crystal  symmetry  theory  remark  energy of mixing ΔE$_{mix}$ (reference states: CdAl$_{4}$P$_{4}$S and CdAl$_{4}$As$_{4}$S, both in space group R3m) [meV/atom]
Cd$_{2}$Al$_{8}$As$_{7}$PS$_{2}$  Pm, No. 6  r²SCAN0  doubtful: it includes the strain energy of another functional's geometry  1.290